DFT results

At the r2SCAN level, inverse perovskite La3InO shows a bulk elastic modulus of 70 GPa.
According to PET-OMat-S (machine-learned potential), Ti5Fe in P4/mmm, #123 has a bulk elastic modulus of 118 GPa.
At the HSE06 level, YScCu in I4mm, #107 shows a bulk elastic modulus of 63 GPa.
According to r2SCAN, MgLaYAl in F-43m, #216 has a bulk elastic modulus of 49 GPa.
At the PET-OMAD-S (machine-learned potential) level, Hf2V2C3N in Pmmm shows a bulk elastic modulus of 262 GPa.
At the HSE06 level, BaY2O2 in I4/mmm, #139 shows a bulk elastic modulus of 35 GPa.
At the PBEsol level, CaGa2S2Se2 in Cccm, #66 shows a bulk elastic modulus of 41 GPa.
At the rVV10 level, Ta2CTe2 in R-3m, #166 shows a bulk elastic modulus of 61 GPa.